Computed values

DFT-PBEsol gives Ba2TiPbO6 [Amm2] (-4.5% uniaxial strain along [100]) a maximum first-shell bond length around titanium of 1.868 Å and a strain averaged over the two transverse directions of 2.012 %.
DFT-r2SCAN predicts that TiWO<sub>4</sub> [Pmn2<sub>1</sub>] ((001) biaxial strain, ε = +2%) has a maximum first-shell bond length around titanium of 2.054 Å and a strain perpendicular to the (001) plane of -2.534 %.
DFT-PBE gives TiHfO<sub>4</sub> [Pmmn] (at p = 10 GPa) a maximum first-shell bond length around titanium of 1.957 Å and a ΔV/V of -5.483 %.
DFT-PBEsol predicts that NiTi<sub>3</sub>Si<sub>4</sub> [Pm] ((001) biaxial strain, ε = -1%) has a maximum first-shell bond length around titanium of 2.902 Å and a strain perpendicular to the (001) plane of 1.956 %.
DFT-PBE predicts that BaCaTi2O6 [Imm2] (remark: doubtful) has a maximum first-shell bond length around titanium of 2.209 Å.
DFT-r2SCAN predicts that TiZrHf<sub>2</sub>O<sub>8</sub> [C222] (ε_[001] = +0.8%, uniaxial) has a maximum first-shell bond length around titanium of 2.038 Å and a strain averaged over the two transverse directions of -0.335 %.
DFT-PBE predicts that TiSi<sub>2</sub>O<sub>6</sub> [C222] ((001) biaxial strain, ε = -3%) has a maximum first-shell bond length around titanium of 1.807 Å and a strain perpendicular to the (001) plane of 3.637 %.
DFT-PBEsol predicts that HfTiGe2 [Amm2] (+1% biaxial strain in the (001) plane) has a maximum first-shell bond length around titanium of 3.047 Å and a strain perpendicular to the (001) plane of -1.203 %.
DFT-r2SCAN gives NbV<sub>2</sub>TiO<sub>8</sub> [Cmmm] ((100) biaxial strain, ε = -1.2%) a maximum first-shell bond length around titanium of 1.957 Å and a strain perpendicular to the (100) plane of 0.398 %.
DFT-PBE predicts that Sn<sub>2</sub>Mn<sub>5</sub>Ti [Amm2] ((100) biaxial strain, ε = -1.5%) (remark: doubtful) has a maximum first-shell bond length around titanium of 2.941 Å and a strain perpendicular to the (100) plane of 0.895 %.
DFT-PBEsol predicts that VTiO<sub>4</sub> [Pc] ((010) biaxial strain, ε = -3%) has a maximum first-shell bond length around titanium of 1.965 Å and a strain perpendicular to the (010) plane of 3.373 %.
DFT-PBEsol gives ZrTaTi2Si4 [Cmmm] a maximum first-shell bond length around titanium of 2.918 Å.
DFT-r2SCAN predicts that Ti2VMoN2 [Imm2] has a maximum first-shell bond length around titanium of 2.127 Å.
DFT-PBEsol gives Sn<sub>2</sub>TiSi<sub>3</sub>O<sub>12</sub> [P2] ((100) biaxial strain, ε = -1%) a maximum first-shell bond length around titanium of 1.806 Å and a strain perpendicular to the (100) plane of 0.335 %.
DFT-PBE gives bronze-phase TiO<sub>2</sub> (ε_[010] = +2%, uniaxial) a maximum first-shell bond length around titanium of 2.146 Å and a strain averaged over the two transverse directions of -0.595 %.
DFT-PBE gives TiSi [Cmmm] (ε_[100] = +1%, uniaxial) a maximum first-shell bond length around titanium of 2.818 Å and a strain averaged over the two transverse directions of -0.441 %.
DFT-PBE predicts that Ti<sub>3</sub>HfSi<sub>4</sub> [Pmmm] ((010) biaxial strain, ε = +1.5%) has a maximum first-shell bond length around titanium of 2.932 Å and a strain perpendicular to the (010) plane of -2.068 %.
DFT-r2SCAN gives NiTi<sub>2</sub>HfSi<sub>4</sub> [Pm] ((100) biaxial strain, ε = +1.5%) a maximum first-shell bond length around titanium of 2.772 Å and a strain perpendicular to the (100) plane of -1.166 %.
DFT-r2SCAN gives TiZrSi<sub>2</sub> [Pmmm] (at p = 8 GPa) a maximum first-shell bond length around titanium of 2.864 Å and a ΔV/V of -5.755 %.
DFT-PBE gives TiZr<sub>4</sub>N<sub>5</sub> [C2/m] ((001) biaxial strain, ε = -1.5%) a maximum first-shell bond length around titanium of 2.225 Å and a strain perpendicular to the (001) plane of 0.966 %.
DFT-PBEsol predicts that HfTi2NbN4 [P2/m] (at 12 GPa) has a maximum first-shell bond length around titanium of 2.102 Å and a ΔV/V of -3.636 %.
DFT-PBE gives Ta<sub>3</sub>Ti<sub>2</sub>HfN<sub>6</sub> [Pmm2] (ε_[001] = +1.5%, uniaxial) a maximum first-shell bond length around titanium of 2.284 Å and a strain averaged over the two transverse directions of -0.448 %.
DFT-PBE predicts that TiPtSi [Pnma] has a maximum first-shell bond length around titanium of 3.377 Å.
DFT-PBEsol predicts that C54-TiSi<sub>2</sub> ((001) biaxial strain, ε = +1%) has a maximum first-shell bond length around titanium of 2.775 Å and a strain perpendicular to the (001) plane of -0.302 %.
DFT-PBE predicts that Pb2SnTiO6 [Pmm2] (+0.8% biaxial strain in the (001) plane) has a maximum first-shell bond length around titanium of 1.733 Å and a strain perpendicular to the (001) plane of -1.772 %.
DFT-PBE gives TiZr2NbSi4 [Pmmm] a maximum first-shell bond length around titanium of 2.595 Å.
DFT-r2SCAN predicts that Hf3TiN4 [Pmm2] (-1.5% uniaxial strain along [001]) has a maximum first-shell bond length around titanium of 2.213 Å and a strain averaged over the two transverse directions of 0.324 %.
DFT-r2SCAN predicts that TiHfGe<sub>2</sub>Si<sub>2</sub> [C2] (ε_[001] = -0.8%, uniaxial) has a maximum first-shell bond length around titanium of 3.343 Å and a strain averaged over the two transverse directions of 0.161 %.
DFT-PBEsol gives TiHfPb<sub>2</sub>O<sub>6</sub> [Pmm2] (ε_[010] = -1%, uniaxial) a maximum first-shell bond length around titanium of 2.037 Å and a strain averaged over the two transverse directions of 0.352 %.
DFT-PBE gives VTiSi<sub>2</sub> [Cmmm] (at p = 4 GPa) a maximum first-shell bond length around titanium of 2.851 Å and a ΔV/V of -2.621 %.
DFT-PBEsol predicts that Zr2TiNiSi4 [Pm] (-1% biaxial strain in the (010) plane) has a maximum first-shell bond length around titanium of 2.737 Å and a strain perpendicular to the (010) plane of 0.882 %.
DFT-PBEsol predicts that TaTiO<sub>4</sub> [Cmmm] has a maximum first-shell bond length around titanium of 2.011 Å.